Simulation summary

We ran SG4 on In2GaAsSb2 (P3m1) and found that its VRH shear modulus G is 23.35 GPa, its VRH-averaged elastic modulus E is 60.56 GPa, its elastic stiffness c11 is 83.79 GPa, its elastic stiffness c12 is 34.33 GPa, its elastic stiffness c13 is 29.44 GPa and its elastic stiffness c33 is 92.87 GPa.
We ran PET-OMAD-S (machine-learned potential) on SrPtGa2Si (I4mm) and found that its VRH shear modulus G is 36.19 GPa, its VRH-averaged elastic modulus E is 94.75 GPa, its elastic stiffness c11 is 112.7 GPa, its elastic stiffness c12 is 57.82 GPa, its elastic stiffness c13 is 67.49 GPa and its elastic stiffness c33 is 142.3 GPa.